α-quartz SiO₂, As–vacancy defect pair (AsSi–VSi), charge 0, spin 1/2, about C1 symmetry, nucleus: O with 2 Si at 1.67 Å, part of the defect, 2.88 Å from the atom with the most spin by r2SCAN on HSE06 geometries => quadrupole coupling eQVzz/h of ¹⁷O -7.76 MHz, net spin on the atom (in its Voronoi cell) -0.001 electrons
monoclinic HfO2 (P21/c), C on O's site, charge +3, spin 1/2, on the O site with 3 Hf at a mean 2.08 Å, about C1 symmetry, nucleus: O with 4 Hf at 2.12 to 2.28 Å, 2.52 Å from the atom with the most spin by r2SCAN on HSE06 geometries => quadrupole coupling eQVzz/h of ¹⁷O -1.02 MHz, net spin on the atom (in its Voronoi cell) 0.025 electrons
InGaZnO₄ (P2/m), F–Li defect pair (FO–LiZn), Ga and Zn ordered in rows, charge +1, spin 1/2, on the O site with 3 In and 1 Zn at a mean 2.12 Å, about Cs symmetry, nucleus: O with 1 Ga at 1.93 Å and 3 In at 2.20 to 2.29 Å, 2.73 Å from the atom with the most spin, mean of 2 alike by r2SCAN on HSE06 geometries => quadrupole coupling eQVzz/h of ¹⁷O -1.83 MHz, net spin on the atom (in its Voronoi cell) 0.043 electrons
α-Al₂O₃ (R3̄c), vacancy–H defect pair (V_Al–Hᵢ), charge -1, spin 1/2, about C1 symmetry, nucleus: O with 4 Al at 1.86 to 2.08 Å, 2.29 Å from the atom with the most spin by r2SCAN on HSE06 geometries => quadrupole coupling eQVzz/h of ¹⁷O 3.34 MHz, net spin on the atom (in its Voronoi cell) 0.148 electrons
wurtzite ZnO, F–vacancy defect pair (FO–VZn), charge +1, spin 1, about Cs symmetry, nucleus: O with 4 Zn at 1.95 to 1.98 Å, 3.03 Å from the atom with the most spin, mean of 2 alike by r2SCAN on HSE06 geometries => quadrupole coupling eQVzz/h of ¹⁷O -0.67 MHz, net spin on the atom (in its Voronoi cell) 0.039 electrons
HfZrO4 (Pc), interstitial O next to interstitial O, polar orthorhombic phase, Hf and Zr in alternate (001) planes, charge -1, spin 1/2, about C1 symmetry, nucleus: O with 1 O at 2.01 Å, 2 Zr at 2.06 to 2.10 Å and 1 Hf at 2.31 Å, part of the defect, 2.01 Å from the atom with the most spin by r2SCAN on HSE06 geometries (remark: this charge is never the stable one) => quadrupole coupling eQVzz/h of ¹⁷O -5.77 MHz, net spin on the atom (in its Voronoi cell) 0.367 electrons
monoclinic Ga₂O₃, interstitial O (Oᵢ), charge -1, spin 1/2, about Ci symmetry, nucleus: O with 3 Ga at 1.87 to 1.93 Å and 1 O at 2.13 Å, 2.13 Å from the atom with the most spin, mean of 2 alike by r2SCAN on HSE06 geometries (remark: this charge is never the stable one) => quadrupole coupling eQVzz/h of ¹⁷O 2.79 MHz, net spin on the atom (in its Voronoi cell) 0.179 electrons
baddeleyite (ZrO₂), N interstitial (Nᵢ), charge 0, spin 1/2, about C1 symmetry, nucleus: O with 4 Zr at 2.17 to 2.29 Å, 2.77 Å from the atom with the most spin by r2SCAN on HSE06 geometries (remark: this charge is never the stable one) => quadrupole coupling eQVzz/h of ¹⁷O -0.80 MHz, net spin on the atom (in its Voronoi cell) 0.032 electrons
hexagonal La₂O₃ (P3̄m1), La vacancy (VLa), charge -2, spin 1/2, about Cs symmetry, nucleus: O with 1 O at 2.41 Å and 6 La at 2.73 to 2.87 Å, with the most spin by r2SCAN on HSE06 geometries (remark: this charge is never the stable one; the state is in doubt) => quadrupole coupling eQVzz/h of ¹⁷O -10.5 MHz, net spin on the atom (in its Voronoi cell) 0.617 electrons
anatase TiO₂ (I4₁/amd), N incorporated on the O sublattice (NO), charge 0, spin 1/2, about C2v symmetry, nucleus: O with 3 Ti at 1.92 to 2.00 Å, 4.07 Å from the atom with the most spin by r2SCAN on HSE06 geometries (remark: this charge is never the stable one) => quadrupole coupling eQVzz/h of ¹⁷O -1.08 MHz, net spin on the atom (in its Voronoi cell) -0.002 electrons